First-principles data

[DFT (PBEsol)] Cu [Fm3̄m, #225], solute element Mn at the (100)-oriented free surface, unreconstructed vicinal (9 1̄ 1) surface, steps along [011], terrace width 11.4 Å, one Mn per 7.6 Å of step length, Mn adatom attached to the step (remark: converged only to about 0.04 eV): work-function shift Δφ with respect to the clean surface = -0.28 eV
[DFT (PBEsol)] Rh [Fm3̄m, #225], solute element Ni at the (111)-oriented free surface, Ni substituting for a surface-layer Rh atom at the foot of the close-packed B-type step (triangular microfacet) on unreconstructed vicinal (332), terrace width 12.3 Å, one Ni per 8.0 Å of step (remark: converged only to about 0.04 eV): work-function shift Δφ with respect to the clean surface = 0.10 eV
[DFT (PBEsol)] Ru [P63/mmc], solute Sn on the (0001) surface, unreconstructed, with the B step (close-packed, with a triangular microfacet), on the vicinal (01-19) surface with terraces 10.5 Å wide on average, between A and B steps in turn, one Sn per 8.1 Å of step, with Sn in place of a top-layer Ru atom in the terrace's middle (remark: converged only to about 0.04 eV): work-function shift Δφ with respect to the clean surface = -0.04 eV
[DFT (PBEsol)] Ni [Fm3̄m, #225], atomic S adsorbate on the (111)-oriented surface, surface: vicinal (332) (unreconstructed), step: B (close-packed, triangular microfacet), terrace width: 11.3 Å, coverage: 1 S/7.3 Å of step, site: mid-terrace fcc hollow, coordination: 3 Ni_terrace (remark: converged only to about 0.04 eV): work-function shift Δφ with respect to the clean surface = 0.02 eV
[DFT (PBEsol)] Mo [Im-3m], solute Cu on the (110) surface, unreconstructed, with the step along [1-11], on the vicinal (5 4 -1) surface with terraces 11.5 Å wide, one Cu per 8.1 Å of step, with Cu in place of a top-layer Mo atom at the step's foot (remark: converged only to about 0.04 eV): work-function shift Δφ with respect to the clean surface = 0.00 eV